Simulation summary

RPBE gives an isolated W adatom on Cu(111) with 25% Au in the top layer (remark: the same calculation in r2SCAN+rVV10 missed its lab check on metal adatoms; the added element's arrangement is assumed) an Ead, free-atom reference (negative for exothermic adsorption) of -2.590 eV. DFT (PBEsol) gives an Ir monomer on Pt(111) (remark: the same calculation in r2SCAN+rVV10 missed its lab check on metal adatoms) an Ead, free-atom reference (negative for exothermic adsorption) of -5.581 eV. RPBE predicts that an isolated Co adatom on Mo(110) with 25% Bi in the top layer (remark: the same calculation in r2SCAN+rVV10 missed its lab check on metal adatoms; the adatom is metastable, as it's lower once it enters or rearranges the surface; functionals disagree on its spin; the added element's arrangement is assumed) has an Ead, free-atom reference (negative for exothermic adsorption) of -3.181 eV. DFT (PBEsol) predicts that a Sn monomer on Rh(100) (remark: the same calculation in r2SCAN+rVV10 missed its lab check on metal adatoms) has an Ead, free-atom reference (negative for exothermic adsorption) of -5.622 eV.